CaAl₂ZrO₆ (No. 155) by SevenNet-0 (machine-learned potential) (remark: without LO-TO splitting) -> maximum zone-center phonon frequency (no LO-TO splitting) 773 cm-1